First-principles data

Crystal, Symmetry, System, Functional, Remark, Result
Al2Ga2S5Se, C2, -1.5% biaxial strain in the (001) plane, PBEsol, -, volume 17.7 Å³/atom
Nb16AgAu, C2/m, -, r²SCAN, -, theoretical band gap 0.00 eV
Pt3NiS8, R-3m, +1.6% biaxial strain in the (10-10) plane, HSE06+D3, -, volume 19.7 Å³/atom
xenon, "Fmmm, #69", -, r²SCAN+D3(BJ), -, volume 68.1 Å³/atom
Ni₃Te₄, "R3̄m, #166", -, MACE-MPA-0 (machine-learned potential), -, formation energy -0.16 eV/atom
P₃Te₂S₂, "C2/m, #12", -, PBEsol, -, volume 22.2 Å³/atom
In₃PAs₂, "Immm, #71", -, rVV10, -, density of states within about 0.2 eV of the Fermi level 0.610 states/eV per atom
MnLi₂SiSe₄, "I4̄2m, #121", -, PBEsol, -, mean electron effective mass 1.72 m_e
C₆F₄I₂, "P2₁/c, #14", -, HSE06+D3(BJ), -, mean electron effective mass 0.70 m_e
GaRhCr₃V₃, "R3, #146", -, PET-OMat-S (machine-learned potential), -, lowest optical phonon at the zone centre (negative if imaginary) 138.5 cm⁻¹
Zn₃MnTe₂Se₂, "Cmm2, #35", same cell size and shape as MnNi₃Te₂Se₂, r²SCAN, -, net magnetic moment 0.62 μB/atom
Au8AgSn2, C2/m, -, r²SCAN, doubtful: it includes the strain energy of another functional's geometry, formation energy 0.00 eV/atom